DFT results

Hg$_2$Zn$_3$SeTe$_4$ in Cm, Sb atom occupying a Te lattice site (SbTe) (site 3 of 4), 1 in 12 by r2SCAN+rVV10+SOC (remark: doubtful: it includes the strain energy of another functional's geometry) -> substitution energy 1.17 eV
Ga$_4$AlAs$_2$Sb$_3$ in Cm, Sn atom occupying a Sb lattice site (SnSb) (site 3 of 3), 1 in 9 by MGGAC -> calculated largest energy gap near the Fermi level 1.286 eV, calculated energy of the lowest unoccupied state relative to the highest occupied state 0.000 eV
MoSi$_3$C$_4$ in Cm, (010) slab, 4.6 Å film by DFT-LDA -> work function 4.93 eV
SrRuIrSi$_2$ in I-4m2, Mo atom occupying a Ru lattice site (MoRu), 1 in 5 by DFT (PBEsol) -> substitution energy 1.48 eV
TiMo$_3$S$_4$Se$_4$ in P3m1, neutral Se-site vacancy (VSe) (site 1 of 4), 36-atom cell, from the pure elements by PET-OMat-S (machine-learned potential) (remark: doubtful: it includes the strain energy of another functional's geometry) -> defect formation energy 2.73 eV
CaCoSi in P4/nmm, (100) slab, 9.7 Å film by DFT-LDA -> work function 3.46 eV
low-temperature triclinic IrTe$_2$, As atom occupying a Te lattice site (AsTe) (site 3 of 5), 1 in 30 by DFT (PBEsol) -> electronic density of states near the Fermi level (within about 0.4 eV) 0.427 states/eV per atom
HfNb$_2$Sn in P2$_1$/m, (010) slab, 5.4 Å film by SCAN+rVV10 -> work function 3.98 eV